{"compound": "wurtzite GaN", "space_group": "P63mc", "system": "Fe on Ga's site next to interstitial F, charge -1, spin 5/2, about Cs symmetry, nucleus: Ga with 4 N at 1.90 to 1.96 Å, 3.2 Å from the atom with the most spin, mean of 2 alike", "method": "DD-PBE0 on HSE06 geometries", "remark": "the isotropic part lacks core polarization", "Fermi contact term for ⁶⁹Ga [MHz]": 4.83, "Ga-69 dipolar hyperfine constant A_dip (A∥ = A_iso + 2A_dip) [MHz]": 0.81}